DFT results

Compound & Space group & Case & measured & Functional & Remark & Result \\
\hline
CoAs2O6 & P-31m & (11-20) surface, 7.2 Å film & - & PET-OMat-S (machine-learned potential) & not the ground state & γ$_{surf}$ 1.08 J/m2 \\
In$_{8}$P$_{3}$As$_{4}$Sb & #160 & neutral phosphorus-site vacancy (VP) (site 1 of 3), 48-atom cell & - & r²SCAN & - & average nearest-neighbor outward relaxation at the defect site -0.172 angstrom; largest displacement of a host atom 0.668 angstrom \\
CaMn2Sb2 & P-3m1 & (11-20) surface, 4.2 Å film & - & SevenNet-l3i5 (machine-learned potential) & not the ground state & γ$_{surf}$ 0.49 J/m2 \\
Pt4Te3Se5 & Pm & - & - & PBEsol & - & volume 21.6 Å3/atom \\
Ti$_{2}$Se$_{3}$ & #11 & (010) face, 3.5 Å film & - & LDA & - & E$_{vac}$ − E$_{F}$ 4.95 eV \\
Mn6Co5Ni & Immm & (001) surface, 18.0 Å film & - & SevenNet-0 (machine-learned potential) & - & γ$_{surf}$ 1.34 J/m2 \\
Co$_{3}$Si & #225 & germanium substituting for silicon (GeSi), 1 in 8 & - & PBEsol & - & a-axis length 5.520 angstrom; avg. dopant–NN distance (8 neighbors) 2.425 angstrom; volume change per atom 0.686 % \\
Hf$_{2}$ZrAl & #123 & silicon substituting for aluminum (SiAl), 1 in 8 & - & r²SCAN & - & average DOS within approximately ±0.4 eV of the Fermi level 0.790 states/eV per atom \\
calcium orthostannate (Ca$_{2}$SnO$_{4}$) & #55 & - & band gap = 5.05 eV & TPSSh & - & calculated band gap 4.04 eV \\
HfTaGe & P4/nmm & (100) surface, 9.5 Å film & - & r²SCAN & - & average DOS within approximately ±0.2 eV of the Fermi level 0.762 states/eV per atom \\
Sn$_{2}$Ge$_{2}$SeTe$_{3}$ & #8 & - & - & r²SCAN & - & calculated band gap 0.34 eV \\
La2PtSi2 & C2/m & (010) surface, 4.3 Å film & - & r²SCAN & - & average DOS within approximately ±0.2 eV of the Fermi level 0.720 states/eV per atom \\
RbCuO$_{2}$ & #63 & (100) face, 12.1 Å film & - & PBEsol & - & γ$_{surf}$ 0.24 J/m2 \\
Ag$_{2}$SiSe$_{3}$ & #14 & (010) face, 10.3 Å film & - & PBEsol & - & γ$_{surf}$ 0.26 J/m2 \\
La6Ru2Zn & C2/m & - & - & HSE06 & - & average DOS within approximately ±0.4 eV of the Fermi level 0.817 states/eV per atom \\
CaTiIrGa & #216 & - & - & HSE06 & - & Poisson's ratio (Hill) 0.330; polycrystalline P-wave velocity 4.846 km s⁻¹; v$_{t}$ (polycrystal) 2.439 km s⁻¹; Debye temperature Θ$_{D}$ from the average sound velocity 319.9 K \\
manganese disilicide (MnSi$_{2}$) & #139 & - & - & PBEsol & - & heat of formation -0.44 eV per atom \\
CuAgZnZrSe4 & C2 & - & - & PBEsol & - & volume 23.9 Å3/atom \\
In$_{4}$Bi & #12 & (001) face, 16.5 Å film & - & PBEsol & - & γ$_{surf}$ 0.45 J/m2 \\
Sc$_{2}$Se & #164 & neutral hydrogen interstitial (H$_{i}$), 27-atom cell & - & r²SCAN & - & largest displacement of a host atom 0.038 angstrom \\
Sc$_{2}$CrPt$_{9}$ & #123 & tantalum substituting for scandium (TaSc), 1 in 4 & - & BEEF-vdW & - & average DOS within approximately ±0.4 eV of the Fermi level 0.781 states/eV per atom; spin polarization near E$_{F}$ 35.51 %; total magnetization of the cell 5.54 μB; largest single-site spin moment (m$_{max}$) 3.082 μB \\
BaPt$_{4}$Si$_{4}$ & #87 & (100) face, 4.2 Å film & - & r2SCAN+SOC & - & E$_{vac}$ − E$_{F}$ 4.57 eV \\
MoSSe & - & P substituting for Se in a sheet, 1 in 12 & - & HSE06 & - & ionization potential (IP) 5.98 eV \\
NbW2MoTe8 & Pmm2 & I substituting for Te (next to 1 Nb and 2 W), 1 in 16 & - & SCAN & doubtful: the average over energy may be far from the value at the Fermi level itself, and can even change the other way & average DOS within approximately ±0.4 eV of the Fermi level 0.249 states/eV per atom \\
Cu2AlGaSeTe3 & Cm & - & - & N12 & doubtful: it includes the strain energy of another functional's geometry & heat of formation -0.27 eV per atom \\
La$_{3}$Pd$_{4}$ & #11 & neutral palladium-site vacancy (VPd) (next to 6 La and 3 Pd), 28-atom cell & - & r²SCAN & - & average DOS within approximately ±0.4 eV of the Fermi level 0.609 states/eV per atom \\
Fr$_{2}$PdH$_{6}$ & #225 & (110) face, 6.4 Å film & - & PET-MAD-S 1.6 (machine-learned potential) & - & γ$_{surf}$ 0.14 J/m2 \\
orthorhombic lanthanum tantalate & - & hafnium substituting for lanthanum (HfLa), 1 in 4 & - & LAK & doubtful: it includes the strain energy of another functional's geometry & energy of substitution 2.00 eV \\
BaAgHgGa$_{3}$ & #194 & - & - & r²SCAN & - & heat of formation -0.26 eV per atom \\
Cu$_{3}$SbTe$_{4}$ & #121 & - & - & r²SCAN & - & a-axis length 6.075 angstrom; lattice parameter c 12.10 angstrom \\
Sr$_{3}$In$_{4}$Ga$_{2}$ & #12 & (010) face, 9.7 Å film & - & SG4 & doubtful: it includes the strain energy of another functional's geometry & γ$_{surf}$ 0.79 J/m2 \\
Mg$_{3}$Cd$_{3}$SSe$_{5}$ & #8 & aluminum substituting for cadmium (AlCd) (site 2 of 3), 1 in 9 & - & HSE06 & - & calculated maximum gap around the Fermi energy 2.517 eV; calculated occupied-unoccupied gap 0.000 eV \\